With HSE06, we obtain for neutral v$_{In}$ (site 3 of 3) in In$_5$Sn$_2$Bi$_4$ [P2/m] (33-atom supercell, referenced to the pure elements) (remark: doubtful: it includes the strain energy of another functional's geometry) a defect formation enthalpy ΔH$_f$ of 0.01 eV. With PBEsol, we obtain for Na$_{Ca}$ in CaRuO$_4$ [I4$_1$/amd] (substitution level 1/6) (remark: doubtful) a cell spin magnetic moment of 0.033 Bohr magnetons and a highest spin magnetic moment among all atomic sites of 0.766 Bohr magnetons. Calculations on CdZn$_5$Se$_4$Te$_2$ [P31m] with PBEsol yield a volume of 25.1 Å3/atom. With r2SCAN, we obtain for the (11$\bar{2}$0) surface plane of CoCuSnBi [P3m1] (8.1 Å slab) a DOS within ~0.2 eV of E$_F$ of 0.830 states/eV per atom. Calculations on the (001) surface of NaCoF3 [Pnma] (10.7 Å film) with HISS (remark: not the ground state) yield a conduction band minimum below the vacuum level of 1.82 eV. With r2SCAN, we obtain for a (0001)-cut slab of Ni$_2$AgIn$_2$ (roughly 10 angstroms thick, using the ordered phase's crystallographic axes, outermost indium atoms replaced by bismuth) a workfunction of 4.07 eV. Calculations on Nb$_{Hf}$ in Hf$_2$TiTaN [P4/mmm] (substitution level 1/12) with PBEsol yield a DOS within ~0.4 eV of E$_F$ of 0.748 states/eV per atom. With OFR2, we obtain for neutral v$_{Ba}$ (8-fold site) in Ba$_3$GaO$_5$ [I4/mcm] (36 atoms per supercell) a DOS within ~0.4 eV of E$_F$ of 1.173 states/eV per atom. Calculations on Cd$_5$S$_2$SeTe$_2$ [Cm] with MACE-MPA-0 (machine-learned potential) yield a bulk modulus of 41 GPa. Calculations on the (001) surface of ScHfZr2 [Pnma] (6.4 Å film) with r2SCAN yield a DOS within ~0.2 eV of E$_F$ of 1.015 states/eV per atom. Calculations on a neutral Se vacancy (site 1 of 2) in Sn5HgSe6 [C2/m] (36-atom cell) with r2SCAN yield a mean radial displacement of the defect's first coordination shell (positive outward) of -0.251 Å and a maximum change in position of a host atom of 1.346 Å. Calculations on the (11$\bar{2}$0) surface plane of NdAlH$_6$ [R$\bar{3}$m] (6.3 Å slab) with PBEsol+SOC yield a conduction band minimum below the vacuum level of 4.56 eV.